Computed values

1. reactant complex of the gas-phase reaction Hf(CH3O)(MeCp)2(CH3) + cyclo[OSiH2OSiH2OSiH2] → Hf(OSiH2OSiH2OSiH2OCH3)(MeCp)2(CH3), singlet; second reactant: a molecular model of a siloxane ring of three Si; surface modeled: silica: PBE0-D3(BJ)//ωB97X-D3(BJ) (remark: not checked against measurements) 298 K enthalpy referenced to the isolated reactants -21.8 kJ/mol
2. the reactant complex of the gas-phase silylation CuI + SiHCl3 → Cu(SiCl3) + HI, singlet: ωB97M-V//ωB97X-D3(BJ) (remark: not checked against measurements) 298 K enthalpy referenced to the isolated reactants -65.8 kJ/mol
3. an intermediate of the gas-phase ligand exchange RuF5 + Al(CH3)2Cl → RuClF4 + Al(CH3)2F, quartet, with both the old and the new bonds: PW6B95-D3(BJ)//ωB97X-D3(BJ) (remark: not checked against measurements) 298 K enthalpy referenced to the isolated reactants -241.5 kJ/mol
4. reactant complex of the gas-phase ligand exchange Rh(EtCp)(chd) + Al(CH3)3 → Rh(CH3)(chd) + Al(EtCp)(CH3)2, singlet; chd: 1,3-cyclohexadiene: PBE0-D3(BJ)//ωB97X-D3(BJ) (remark: not checked against measurements) 298 K enthalpy referenced to the isolated reactants -26.0 kJ/mol
5. product complex of the gas-phase protolysis WH2Cp2 + PH3 → WH2(PH2)Cp + CpH, singlet: ωB97M-V//ωB97X-D3(BJ) (remark: not checked against measurements) 298 K enthalpy referenced to the isolated reactants 40.5 kJ/mol
6. reactant-side complex (gas-phase insertion, AlF₃ + SiHCl → Al(SiHClF)F₂), singlet: ωB97M-V//ωB97X-D3(BJ) (remark: not checked against measurements) 298 K enthalpy referenced to the isolated reactants -133.8 kJ/mol
7. reaction intermediate of Ga(C₂H₅)₃ + In(CH₃)₃ → Ga(C₂H₅)₂(CH₃) + In(C₂H₅)(CH₃)₂ (ligand exchange, gas phase), singlet, with both the old and the new bonds, off the path: r²SCAN-D4//ωB97X-D3(BJ) (remark: not checked against measurements) 298 K enthalpy referenced to the isolated reactants -36.9 kJ/mol
8. the reactant complex of the gas-phase abstraction Al(CH3CH(CH3)O)(CH3)2 + O → Al(CH3C(CH3)O)(CH3)2 + OH, triplet: PW6B95-D3(BJ)//ωB97X-D3(BJ) (remark: not checked against measurements) 298 K enthalpy referenced to the isolated reactants -154.7 kJ/mol
9. product complex of the gas-phase protolysis Rh(MeCp)(chd) + N2H4 → Rh(NH2NH)(chd) + MeCpH, singlet; MeCpH: 1-methylcyclopentadiene, chd: 1,3-cyclohexadiene: r²SCAN-D4//ωB97X-D3(BJ) (remark: not checked against measurements) 298 K enthalpy referenced to the isolated reactants 66.3 kJ/mol
10. product complex of the gas-phase abstraction Al(CH3CH(CH3)O)(CH3)2 + O → Al(CH3CH(CH2)O)(CH3)2 + OH, triplet: ωB97M-V//ωB97X-D3(BJ) (remark: not checked against measurements) 298 K enthalpy referenced to the isolated reactants -214.2 kJ/mol
11. the product complex of the gas-phase ligand exchange ReF6 + Al(C2H5)3 → Re(C2H5)F5 + Al(C2H5)2F, doublet: ωB97M-V//ωB97X-D3(BJ) (remark: not checked against measurements; strong spin-orbit coupling is left out) 298 K enthalpy referenced to the isolated reactants -238.5 kJ/mol
12. intermediate of the gas-phase protolysis Pt(CH3)2CpI + HI → Pt(CH3)CpI2 + CH4, singlet, whose only reacting bonds are the old Pt-C and the new H-C: PW6B95-D3(BJ)//ωB97X-D3(BJ) (remark: not checked against measurements) 298 K enthalpy referenced to the isolated reactants 94.7 kJ/mol
13. an intermediate of the gas-phase ligand exchange Ta(N(CH3)2)5 + SiH2Cl2 → Ta(N(CH3)2)4Cl + SiH2ClN(CH3)2, singlet, with both the old and the new bonds: PBE0-D3(BJ)//ωB97X-D3(BJ) (remark: not checked against measurements) 298 K enthalpy referenced to the isolated reactants -18.9 kJ/mol
14. product complex of the gas-phase silylation TaH3Cp2 + SiH4 → TaH3(SiH3)Cp + CpH, singlet: PBE0-D3(BJ)//ωB97X-D3(BJ) (remark: not checked against measurements) 298 K enthalpy referenced to the isolated reactants 42.9 kJ/mol
15. reaction intermediate of HfI₄ + TiCl₄ → HfClI₃ + TiCl₃I (ligand exchange, gas phase), singlet, with both the old and the new bonds: PW6B95-D3(BJ)//ωB97X-D3(BJ) (remark: not checked against measurements) 298 K enthalpy referenced to the isolated reactants -14.6 kJ/mol
16. encounter complex of IrCl₃ and H₂O en route to the oxidative-addition product IrH(OH)Cl₃ in the gas phase, triplet: PBE0-D3(BJ)//ωB97X-D3(BJ) (remark: not checked against measurements; strong spin-orbit coupling is left out) 298 K enthalpy referenced to the isolated reactants -102.4 kJ/mol
17. the reactant complex of the gas-phase ligand exchange AlH(CH3)2 + BBr3 → AlH(CH3)Br + BBr2CH3, singlet: PBE0-D3(BJ)//ωB97X-D3(BJ) (remark: not checked against measurements) 298 K enthalpy referenced to the isolated reactants -138.0 kJ/mol
18. the reactant complex of the gas-phase ligand exchange ScH2Br + SiH4 → ScH3 + SiH3Br, singlet: PW6B95-D3(BJ)//ωB97X-D3(BJ) (remark: not checked against measurements) 298 K enthalpy referenced to the isolated reactants -41.1 kJ/mol
19. product adduct in the gas-phase ligand-exchange reaction of IrF₆ with Ga(CH₃)₃ to give Ir(CH₃)F₅ and Ga(CH₃)₂F, quartet: ωB97M-V//ωB97X-D3(BJ) (remark: not checked against measurements; strong spin-orbit coupling is left out) 298 K enthalpy referenced to the isolated reactants -355.7 kJ/mol
20. reaction intermediate of NiCl₂ + AlH(CH₃)₂ → NiHCl + Al(CH₃)₂Cl (ligand exchange, gas phase), triplet, with both the old and the new bonds: PW6B95-D3(BJ)//ωB97X-D3(BJ) (remark: not checked against measurements) 298 K enthalpy referenced to the isolated reactants -164.3 kJ/mol
21. an intermediate of the gas-phase ligand exchange Mo(CH2CHCH2)Cp(CO)2 + SiH3N(CH3)2 → Mo(N(CH3)2)Cp(CO)2 + SiH3CH2CHCH2, singlet, with both the old and the new bonds, off the path: PBE0-D3(BJ)//ωB97X-D3(BJ) (remark: not checked against measurements) 298 K enthalpy referenced to the isolated reactants 127.4 kJ/mol
22. reaction intermediate of RhF₆ + Al(C₂H₅)₃ → Rh(C₂H₅)F₅ + Al(C₂H₅)₂F (ligand exchange, gas phase), quartet, whose only reacting bonds are the old Rh-F and the new Al-F, off the path: PW6B95-D3(BJ)//ωB97X-D3(BJ) (remark: not checked against measurements) 298 K enthalpy referenced to the isolated reactants -594.4 kJ/mol
23. pre-reaction complex of the gas-phase protolysis W(NH₂)₃Cl₂ + NH₃ → W(NH₂)₄Cl + HCl, doublet: r²SCAN-D4//ωB97X-D3(BJ) (remark: not checked against measurements; strong spin-orbit coupling is left out) 298 K enthalpy referenced to the isolated reactants -69.3 kJ/mol
24. reactant complex of the gas-phase oxidative addition Rh(EtCp)(CO) + H2S → RhH(EtCp)(SH)(CO), singlet: PBE0-D3(BJ)//ωB97X-D3(BJ) (remark: not checked against measurements) 298 K enthalpy referenced to the isolated reactants -134.4 kJ/mol
25. product adduct of the vapor-phase abstraction step IrCl₃ + SiCl₃ → IrCl₂ + SiCl₄, quartet: ωB97M-V//ωB97X-D3(BJ) (remark: not checked against measurements; strong spin-orbit coupling is left out) 298 K enthalpy referenced to the isolated reactants -250.4 kJ/mol
26. product adduct in the gas-phase ligand-exchange reaction of GeH₂(CH₃)₂ with Al(CH₃)₃ to give GeH(CH₃)₃ and AlH(CH₃)₂, singlet: r²SCAN-D4//ωB97X-D3(BJ) (remark: not checked against measurements) 298 K enthalpy referenced to the isolated reactants -20.6 kJ/mol
27. reactant complex of the gas-phase protolysis Pt(MeCp)(CH3)F2 + HF → Pt(MeCp)F3 + CH4, singlet: r²SCAN-D4//ωB97X-D3(BJ) (remark: not checked against measurements) 298 K enthalpy referenced to the isolated reactants -68.5 kJ/mol
28. an intermediate of the gas-phase oxidative addition MoI4 + N2H4 → Mo(NH2)2I4, triplet, with both the old and the new bonds: ωB97M-V//ωB97X-D3(BJ) (remark: not checked against measurements) 298 K enthalpy referenced to the isolated reactants -113.9 kJ/mol
29. the reactant complex of the gas-phase protolysis CuI + (CH3)3CNH2 → Cu((CH3)3CNH) + HI, singlet: PW6B95-D3(BJ)//ωB97X-D3(BJ) (remark: not checked against measurements) 298 K enthalpy referenced to the isolated reactants -161.9 kJ/mol
30. reactant complex of the gas-phase addition Nb((CH3)3CN)(N(CH3)2)3 + BH3 → NbH(BH2NC(CH3)3)(N(CH3)2)3, singlet: PBE0-D3(BJ)//ωB97X-D3(BJ) (remark: not checked against measurements) 298 K enthalpy referenced to the isolated reactants -204.3 kJ/mol
31. reactant complex of the gas-phase reaction Mo(MeCp)(CO)(NO) + Si(OH)3(Si(OH)3) → Mo(Si(OH)3)2(MeCp)(CO)(NO), singlet; second reactant: a molecular model of an oxygen vacancy, which is an Si-Si bond; surface modeled: silica: PW6B95-D3(BJ)//ωB97X-D3(BJ) (remark: not checked against measurements) 298 K enthalpy referenced to the isolated reactants -134.4 kJ/mol
32. reactant complex of the gas-phase abstraction Cu(Me-amd) + O → Cu(CH3NC(CH3)NCH2) + OH, triplet; Me-amd: N,N'-dimethylacetamidinate: PBE0-D3(BJ)//ωB97X-D3(BJ) (remark: not checked against measurements) 298 K enthalpy referenced to the isolated reactants -266.2 kJ/mol